Calculated properties

Task: estimate the PET-OMat-S (machine-learned potential) result for the silver lithium tin bromide AgLiSn2Br6 (#146).
Answer: formation energy per atom -0.97 eV per atom

Task: estimate the HSE06 result for SrPdMg (P-6m2) (remark: doubtful: it includes the strain energy of another functional's geometry).
Answer: formation energy per atom -0.52 eV per atom

Q: What does HSE06 give for Ta10NiIr intermetallic (#2)?
A: The formation energy per atom is -0.20 eV per atom.

Task: estimate the r²SCAN result for MgYAu2Cd2 (P-3m1).
Answer: formation energy per atom -0.53 eV per atom

Q: What does HSE06 give for CrCaOS (#36) (remark: doubtful)?
A: The formation energy per atom is -1.91 eV per atom.

Task: estimate the HSE06 result for Tl3SbS3 (#8).
Answer: formation energy per atom -0.02 eV per atom

Q: What does PBEsol give for AgTaW2Mo4 intermetallic (#123)?
A: The formation energy per atom is 0.21 eV per atom.

Q: What does PET-MAD-S 1.6 (machine-learned potential) give for the indium gallium aluminum arsenide InGa2AlAs4 (#111)?
A: The formation energy per atom is -0.45 eV per atom.

Task: estimate the LDA result for Hf2Zr4B3C (C2) (remark: doubtful: it includes the strain energy of another functional's geometry).
Answer: formation energy per atom -0.45 eV per atom

Task: estimate the optPBE-vdW result for TiNiGa intermetallic (#107).
Answer: formation energy per atom -0.41 eV per atom

Task: estimate the r²SCAN result for the cesium indium gallium hydride Cs2InGaH4 (#38).
Answer: formation energy per atom -0.28 eV per atom

Task: estimate the HSE06 result for MgH4O2BrCl (#8).
Answer: formation energy per atom -1.37 eV per atom

Q: What does r²SCAN give for the lead cadmium tin telluride Pb2CdSnTe4 (#166)?
A: The formation energy per atom is -0.42 eV per atom.

Task: estimate the r²SCAN result for SrAg2SiSSe3 (P1).
Answer: formation energy per atom -0.91 eV per atom

Q: What does PBEsol give for the sodium scandium bismuth oxide NaSc2BiO6 (#146)?
A: The formation energy per atom is -2.37 eV per atom.

Q: What does r2SCAN+SOC give for Zr3Ti5N4 (Imm2)?
A: The formation energy per atom is -1.39 eV per atom.

Q: What does PBEsol give for Sc3AsS2 (#164)?
A: The formation energy per atom is -1.83 eV per atom.

Q: What does OFR2 give for L10 RhV?
A: The formation energy per atom is -0.38 eV per atom.

Task: estimate the SCAN result for Cr2Ga intermetallic (#139) (remark: doubtful: it includes the strain energy of another functional's geometry).
Answer: formation energy per atom -0.08 eV per atom

Q: What does r2SCAN+D3(BJ) give for MoTiS2Te2 (#156)?
A: The formation energy per atom is -0.84 eV per atom.

Task: estimate the PET-OMat-S (machine-learned potential) result for MnPd2Ga (Fm-3m).
Answer: formation energy per atom -0.47 eV per atom
In the lab, it shows a formation enthalpy of -218 kJ/mol (L21).

Q: What does PBEsol give for TaW5 intermetallic (#65)?
A: The formation energy per atom is -0.07 eV per atom.

Q: What does r²SCAN give for NbTa2Mo6 intermetallic (#162)?
A: The formation energy per atom is -0.11 eV per atom.

Task: estimate the PET-MAD-S 1.6+D3(BJ) (machine-learned potential) result for K5H4I (#71).
Answer: formation energy per atom -0.56 eV per atom